| compound | functional | remark | fragmentation energy at 0 K [eV] |
|---|---|---|---|
| gas-phase dissociation GaH(NMe2)⁺ → GaH⁺ + NMe2 | ωB97M-V//ωB97X-D3(BJ) | not checked against measurements | 3.45 |